InGaZnO4 (amorphous), one N2 molecule, at one supercell's bottleneck, with a closest N–Zn contact of 2.24 Å and its centre 0.66 Å from the nearest atom of the empty host by transition-state theory on r2SCAN+rVV10 (remark: not checked against measurements; a learned potential made the glass; bonds of the glass change; one of the path's saddles is unconfirmed, so the barrier may be too low; a lower path may be missing; uncertain by an order of magnitude or more; a real film may be far more permeable) => log10 P at 25 °C for that cell (dilute-gas permeability P in mol/(m·s·Pa)) -76.4, log10 P at 200 °C for that cell (dilute-gas permeability P in mol/(m·s·Pa)) -53.7, log10 P at 400 °C for that cell (dilute-gas permeability P in mol/(m·s·Pa)) -42.2
isolated Co adatom on Ta(110) with 25% Cu in the top layer by r2SCAN+rVV10 (remark: not checked against measurements; the adatom is metastable, as it's lower once it enters or rearranges the surface; functionals disagree on its spin; the added element's arrangement is assumed) => activation energy for adatom hopping along the easiest direction 0.821 eV, exchange diffusion barrier with a surface atom 0.637 eV
hydroxylated α-cristobalite SiO2(101) (single silanols, 4.9 OH/nm²), C atom (in C10H10O3Sc; bonded to H and 2 C; C-C 1.35 to 1.49 Å) of the adsorbed product of the step O-Sc(C5H5)2* + O3 → O-Sc(C5H5)(C5H5O3)* (earlier: ScCp3 binds at O-H and loses Cp as CpH), at a coverage of 0.61/nm² by r2SCAN on r2SCAN+rVV10 geometries (remark: the product may have lower forms) => Bader charge on C in the ground state 0.06 e, Bader charge on core-ionised C, counting the hole's positive charge -1.20 e, Bader electrons gained by the adsorbate upon core-hole creation (overestimates the charge transfer) 0.09
WZ Al0.75Y0.25N(0001) between B-terminated ZrB2(0001) plates with no voltage across them, t = 8 cation layers, ordered zigzag chains of minority cations, ZrB2 (AlB2 type) strained to film, monodomain, abrupt interfaces by HSE06 band edges on the r2SCAN+rVV10 line-up (remark: this method missed its lab check; the electrode is strained by up to 5.6%) => electron Schottky barrier height with polarization pointing away from the interface 1.11 eV, electron barrier Φe at the interface with positive bound polarization charge 2.15 eV, depth of the valence-band maximum below the electrode Fermi level (P away from the interface) 2.93 eV, hole barrier Φh at the interface with positive bound polarization charge 1.88 eV
B20 ruthenium monosilicide, K interstitial by DD-RSH-CAM (remark: the guest may have taken a host atom's site; this charge state isn't settled) => shortest K–Ru separation, defect charge -1 2.49 Å
wurtzite aluminum nitride [P6_3mc, #186], Os-for-Al substitution, charge 0, spin 1/2, about Cs symmetry, nucleus: Al with 4 N at 1.85 to 1.89 Å, 3.26 Å from the atom with the most spin, mean of 2 alike by PBEsol on HSE06 geometries (remark: the isotropic part lacks core polarization) => ²⁷Al isotropic hyperfine coupling constant 38.8 MHz, axial part b of the aluminum-27 hyperfine interaction (A∥ = A_iso + 2b) 2.25 MHz
Mo [Im-3m], ordered alloy with Be on 1 of 16 Mo sites, neutral Mo15Be cell of symmetry Pm-3m, in tension along [100], other stresses relaxed by DFT-PBEsol (remark: not checked against measurements; earlier instabilities weren't tested) => ideal tensile strength σ_ideal at the first Cauchy stress maximum 25.4 GPa, ε_eng at peak tensile stress 12.5 %, ideal tensile strength change (σ_alloy − σ_host)/σ_host -15.5 %
unsupported 6-cation-layer HfO2 (-111) slab cleaved from the monoclinic P21/c phase, with 2 H2O taken up on each face, doped with 1 Al for Hf and 1 interstitial H per 44 Å² cell, dopants in the second cation layer by one-shot HSE06 on r2SCAN+rVV10 orbitals and geometries (remark: not checked against measurements; sensitive to the arrangement of H; the k-mesh can miss a band edge) => ionization energy (IE) on the side nearer the dopant atoms 7.15 eV, far-side ionization potential (IP) 7.28 eV, EA (surface nearest the dopants) 1.33 eV, electron affinity Eea of the film face away from the dopants 1.46 eV, calculated energy gap (counting any surface states) 5.82 eV
amorphous In-Zn mixed oxide with a molar In-to-Zn ratio of 2:1, In atom (bonded to 5 O at 2.09 to 2.17 Å), quenched, defect-free, sample ID 4 by HSE06 on r2SCAN geometries (remark: such values missed their lab check, which had only other elements; a learned potential made the glass) => ¹¹⁵In NQCC (C_Q) 258 MHz
Ni(111)-adsorbed SiN(CH2CH(CH3)(O))(CH3)2 by rev-vdW-DF2 => Bader net charge Q_ads 0.34 e, ΔΦ upon adsorption (1 adsorbate per 0.85 nm²) -2.62 eV, highest harmonic wavenumber of the adsorbate 3037 cm-1
H/Ge(001)-(2×1), reaction H* + H* → H2(g) (recombinative desorption) at neighbouring atoms of two dimers in one row (Ge-H and Sn-H), 2.56 nm² supercell by HSE06-D3(BJ)//r2SCAN+rVV10 (remark: not checked against measurements) => ΔE to the non-interacting products (reaction energy) 1.25 eV, reaction energy to the adsorbed products, before desorption 1.15 eV, desorption energy of the volatile product 0.10 eV
amorphous Ga-Zn mixed oxide with a molar Ga-to-Zn ratio of 1:1, O atom (bonded to 1 Ga and 2 Zn at 1.81 to 2.03 Å), quenched, defect-free, sample ID 3 by HSE06 on r2SCAN geometries (remark: such values missed their lab check; a learned potential made the glass) => oxygen-17 quadrupolar coupling C_Q 4.61 MHz
niobium mononitride (NbN) [P-6m2, #187], In-for-Nb substitution by DFT-r2SCAN (remark: not checked against measurements) => dissolution energy of In with elemental bulk In and Nb as reference states 5.17 eV
amorphous indium gallium zinc oxide with an atomic ratio of In:Ga:Zn = 5:1:3, In atom (bonded to 5 O; to 6 O without the defect; 2.74 Å from the defect) at interstitial H (charge +1; as a hydroxyl; nearest metals In at 2.5 Å, In at 2.6 Å, Zn at 2.6 Å, In at 2.7 Å and Zn at 2.7 Å) by LAK on r2SCAN geometries (remark: such values missed their lab check, which had only other elements; a learned potential made the glass) => ¹¹⁵In NQCC (C_Q) 286 MHz
zirconium (Zr) [P6_3/mmc, #194], Re diffusing by the vacancy mechanism, substitutional on the Zr site, paired with V_Zr by RPBE on r2SCAN geometries (remark: the same calculation in r2SCAN missed its lab check on differences between solutes) => activation energy for diffusion including vacancy formation, thermal equilibrium vacancies 2.78 eV, Q at fixed vacancy concentration 0.72 eV
hexagonal boron nitride, C-for-N substitution adjacent to a C-for-B substitution, at the measured lattice, charge -1, spin 1/2, about C2v symmetry, nucleus: B with 3 N at 1.44 to 1.46 Å, 2.49 Å from the atom with the most spin, mean of 2 alike by DFT-HSE06 => ¹¹B quadrupolar coupling constant CQ 3.38 MHz, asymmetry of the EFG tensor 0.10, Voronoi spin population of the atom 0.032 electrons, spin-up minus spin-down s occupation in the atom's PAW sphere 0.001 electrons, net p-electron spin within the atom's projector augmented-wave sphere 0.017 electrons